Computed values

r2SCAN+rVV10//rev-vdW-DF2 gives SiOH adsorbed on Ru(10-11) (remark: the same calculation in rev-vdW-DF2 missed its lab check) a reaction energy to form it from the gases H2O, SiH4 and H2 of -3.52 eV.